Calculated properties

| formula | case | theory | remark | result |
|---|---|---|---|---|
| α-AlF3(01-12) at its sixfold site | ligand transfer F* + Ga(CH3)3 → CH3* + GaF(CH3)2, which hands CH3 to a top Al atom (originally bonded to 6 F), 1.92 nm² cell | ωB97M-V//r2SCAN+rVV10 | not checked against measurements | E_ads before reaction (negative = bound) -1.39 eV; net reaction energy including product desorption, relative to the separated reactants 0.73 eV; reaction energy from the separated reactants to the adsorbed products, before desorption -1.55 eV; desorption energy of the product molecule 2.29 eV |
| a-Si2N2O slab carrying 1.7 NH2, 3.4 OH and 3.4 NH per nm² of surface | etch step (*N)(*O)2SiF + H2O(g) → (*O)2SiF(OH) + *NH (H2O breaking the Si-N back bond), at the Si initially bonded to F (1.59 Å), O (1.62 Å), O (1.62 Å) and N (1.70 Å), breaking its 1.70 Å bond, 1.18 nm² cell | HSE06-D3(BJ)//r2SCAN+rVV10 | not checked against measurements; one patch of a glass that a learned potential made; one site of one small amorphous model; the surface is metastable, as it has a lower form | adsorption energy E_ads before reaction (negative = exothermic) -0.82 eV |
| anatase TiO2(001) with a terminal hydroxyl coverage of 4.7 OH/nm² | reaction OH* + MeOH → OMe* + H2O (surface group's replacement), 1.28 nm² surface cell | r2SCAN+rVV10 | not checked against measurements | E_ads before reaction (negative = bound) -0.82 eV; overall reaction energy, from separated reactants to separated products -0.21 eV; reaction energy from separated reactants to adsorbed products, before desorption -0.62 eV; desorption energy E_des (gaseous product) 0.41 eV |
| Si(100)-(2×1), with one Cl on each dimer atom | etch step (*Si)SiCl3 + H2O(g) → *SiH + SiCl3(OH)(g) (H2O breaking the last Si-Si back bond; once the site has reacted with 2 Cl2), 1.18 nm² cell | HSE06-D3(BJ)//r2SCAN+rVV10 with a CCSD(T) cluster correction | not checked against measurements; includes the strain of a crowded layer | adsorption energy E_ads before reaction (negative = exothermic) -0.09 eV |
| bare (001) face of tetragonal-phase SrTiO3, terminated by a SrO plane | etch step SF6(g) → 2 F (each on 2 Sr) + SF4 (on 1 Sr), where the SF4 is held only through its F, with no bond from its S to the surface (SF6 breaking its S-F bond), 1.21 nm² surface cell | r2SCAN+rVV10 | not checked against measurements | E_ads before reaction (negative = bound) -0.27 eV; reaction energy from the separated reactants to the product -0.73 eV |
| bare (111)B face of GaAs reconstructed with 2×2 periodicity | reaction Ga(C2H5)3(g) → Ga(C2H5)2* + C2H5* (dissociative adsorption) at two atoms of one trimer (bare As and bare As), 1.66 nm² surface cell | rev-vdW-DF2//r2SCAN+rVV10 | not checked against measurements | E_ads before reaction (negative = bound) -0.71 eV; reaction energy at the most stable site found, from separated reactants to product -1.09 eV |
| monoclinic ZrO2(-111) hydroxylated to 2.3 terminal OH/nm² and 2.3 bridging OH/nm², with 2.3 H2O/nm² | reaction O-H* + MoO2Cl2 → O-MoO2Cl* + HCl (first ligand exchange), 1.33 nm² supercell | HSE06-D3(BJ)//r2SCAN+rVV10 | not checked against measurements; includes a rearrangement of the surface; other bonds change too | adsorption energy E_ads of the reactant (negative = exothermic) -2.29 eV |
| θ-TaN(0001) terminated by a full layer of NH at the sites of the next N layer | reaction N-H* + Hf(NMe2)4 → N-Hf(NMe2)3* + HNMe2 (first ligand exchange), 0.89 nm² surface cell | r2SCAN+rVV10 | not checked against measurements; its electronic state is in doubt | E_ads before reaction (negative = bound) -1.03 eV; overall reaction energy, from separated reactants to separated products -1.29 eV; energy of the separated products relative to the separated reactants, at the best site found -1.43 eV; reaction energy from separated reactants to adsorbed products, before desorption -1.06 eV |
| clean Ge(001)-2×1 | reaction SbH3(g) → SbH2* + H* (dissociative adsorption) at the two atoms of one dimer (bare Ge and bare Ge), 2.56 nm² cell | HSE06-D3(BJ)//r2SCAN+rVV10 | not checked against measurements | E_ads before reaction (negative = bound) -1.01 eV; reaction energy relative to the separated reactants -2.09 eV |
| amorphous Al2O3 surface with 7.2 fluorine atoms per square nanometer | etch step HF(g) → F (on 1 Al) + H (on 1 O), with the surface's O-Al and O-Al parted (HF splitting its H-F bond, starting over Al and O), 1.11 nm² surface cell | r2SCAN+rVV10 | not checked against measurements; one patch of a glass that a learned potential made; the surface is metastable, as it has a lower form | adsorption energy E_ads before reaction (negative = exothermic) -1.01 eV; reaction energy from separated reactants to product -1.40 eV |
| α-cristobalite SiO2(101) with a single-silanol surface concentration of 4.9 × 10¹⁴ cm⁻² | reaction O-Ti(OMe)3* + H2O → O-Ti(OH)(OMe)2* + MeOH (co-reactant's ligand exchange; following O-H* + Ti(OMe)4 → O-Ti(OMe)3* + MeOH; the grafted Ti is bonded to one O and one OH of the surface), 1.63 nm² supercell | HSE06-D3(BJ)//r2SCAN+rVV10 with a ωB97M-V cluster correction | not checked against measurements | adsorption energy E_ads of the reactant (negative = exothermic) -0.74 eV; energy of the separated products relative to the separated reactants 0.12 eV; reaction energy from isolated reactants to adsorbed products (before desorption) -0.59 eV; desorption energy of the gaseous byproduct 0.71 eV |
| hydroxylated rutile-phase SnO2(110) bearing 4.7 terminal and 4.7 bridging OH groups per nm² | reaction O-Sn(tBu)(NMe2)2* + H2O → O-Sn(tBu)(NMe2)(OH)* + HNMe2 (co-reactant's ligand exchange; following O-H* + Sn(tBu)(NMe2)3 → O-Sn(tBu)(NMe2)2* + HNMe2; the grafted Sn is bonded to one O of the surface), 1.29 nm² surface cell | r2SCAN+rVV10 | not checked against measurements; sensitive to the slab's thickness | E_ads before reaction (negative = bound) -0.72 eV; energy of the separated products relative to the separated reactants, at the best site found -0.40 eV |
| TiN(100) clean surface | reaction Si(OEt)4 → Si(OEt)3* + OEt* (dissociative adsorption), 1.16 nm² surface cell | rev-vdW-DF2//r2SCAN+rVV10 | not checked against measurements | E_ads before reaction (negative = bound) -2.29 eV; reaction energy relative to the separated reactants -1.66 eV |
| GaF3(01-12) at its fivefold site | ligand transfer F* + Hhfac → hfac* + HF, which hands hfac to a top Ga atom (originally bonded to 5 F), 2.01 nm² surface cell | rev-vdW-DF2//r2SCAN+rVV10 | not checked against measurements | E_ads before reaction (negative = bound) -1.29 eV; net reaction energy including product desorption, relative to the separated reactants -0.61 eV; reaction energy from the separated reactants to the adsorbed products, before desorption -0.74 eV; desorption energy of the product molecule 0.13 eV |
| Si0.5Ge0.5(100)-(2×1), with one Cl on each dimer atom | etch step (*Ge)(*Si)GeCl2 + Cl(g) → (*Ge)GeCl3 + *Si• (Cl• breaking the Ge-Si back bond, from the Ge side; once the site has reacted with 1 Cl2), at a site where one Ge atom starts bonded to Cl at 2.18, Cl at 2.27, Si at 2.44, Ge at 2.53 Å, 1.22 nm² cell | rev-vdW-DF2//r2SCAN+rVV10 | not checked against measurements; includes the strain of a crowded layer; one random arrangement of the alloy; without the halogen atom's spin-orbit coupling | E_ads before reaction (negative = bound) -0.54 eV |
| GaN(10-10) facet whose top Ga atoms each carry one NH2 and whose top N atoms each carry one H | etch step *Ga + *NH2 + HF(g) → *Ga-F + NH3(g) (HF turning NH2 into NH3; once the site has reacted with 1 HF), 0.99 nm² surface cell | rev-vdW-DF2//r2SCAN+rVV10 | not checked against measurements | adsorption energy E_ads before reaction (negative = exothermic) -0.66 eV; energy of the separated products relative to the separated reactants -0.50 eV; ΔEr for the most favorable site identified (isolated reactants → isolated products) -0.93 eV; reaction energy from separated reactants to adsorbed products -0.65 eV |